According to r²SCAN+rVV10, initially adsorbate-free 4H-SiC(11-20) bearing 3.7 adsorbed HF per nm² (cell area 1.07 nm²) (remark: from a provisional projection) has a mean ICOHP of the intact back bonds to Si before the modification (surface C bonded to 1 H of the added atoms) of -8.53 eV and a mean ICOHP of the intact back bonds to Si after the modification (surface C bonded to 1 H of the added atoms) of -7.33 eV.
At the r²SCAN+rVV10 level, initially bare Si(111), with adatoms and rest atoms (2×2), after adsorbing 10.4 F per nm² (1.53 nm² cell) (remark: a rebuilt layer, which a real surface needn't reach; from a provisional projection) shows a mean ICOHP of the intact back bonds to Si before the modification (surface Si bonded to 1 F of the added atoms) of -5.13 eV and a mean ICOHP of the intact back bonds to Si after the modification (surface Si bonded to 1 F of the added atoms) of -5.69 eV.